Computed values

formula & theory & remark & calculated insulator band gap [eV] \\
\hline
Al₀.₉Si₀.₁O₁.₅₅/Ge interface & dielectric-dependent PBE0 & a learned potential made the glass; this method failed its lab check & 7.500 \\
SiO₂/4H-SiC interface & dielectric-dependent PBE0 & a learned potential made the glass & 9.830 \\
amorphous La1O0.91N0.39 on SiGe & dielectric-dependent PBE0 & a learned potential made the glass; this method failed its lab check & 2.800 \\
amorphous AlN on 3C-SiC & dielectric-dependent PBE0 & a learned potential made the glass; this method failed its lab check & 3.638 \\
Zr₀.₇Si₀.₃O₁.₄₅N₀.₃₆/GaN interface & dielectric-dependent PBE0 & a learned potential made the glass & 4.731 \\
SiO₁.₂₂N₀.₅₂/SiGe interface & dielectric-dependent PBE0 & a learned potential made the glass; this method failed its lab check & 6.575 \\
amorphous P1O2.14N0.24 on GaN & dielectric-dependent PBE0 & a learned potential made the glass & 8.677 \\
Ba₀.₉Sc₀.₁O₁.₀₅/4H-SiC interface & dielectric-dependent PBE0 & a learned potential made the glass & 3.754 \\
Nb₀.₆Ga₀.₄O₂.₁/GaN interface & dielectric-dependent PBE0 & a learned potential made the glass & 5.551 \\
amorphous Si0.6Er0.4O1.8 on monolayer MoS2 & dielectric-dependent PBE0 & a learned potential made the glass; this method failed its lab check; 4f levels left out & 7.479 \\
Zn₀.₈Sr₀.₂O/GaN interface & dielectric-dependent PBE0 & a learned potential made the glass & 3.500 \\
amorphous Nb0.6Ba0.4O1.38N0.35 on InGaSb2 & dielectric-dependent PBE0 & a learned potential made the glass; this method failed its lab check & 4.660 \\
amorphous BTmO3 on GaN & dielectric-dependent PBE0 & a learned potential made the glass; 4f levels left out & 7.452 \\
In₀.₇Lu₀.₃O₀.₉₁N₀.₃₉/GaN interface & dielectric-dependent PBE0 & a learned potential made the glass & 2.001 \\
Dy₀.₇Zr₀.₃O₁.₄₁N₀.₁₆/InSb interface & dielectric-dependent PBE0 & a learned potential made the glass; this method failed its lab check; 4f levels left out & 4.622 \\
LaTaO₄/GaN interface & dielectric-dependent PBE0 & a learned potential made the glass & 5.796 \\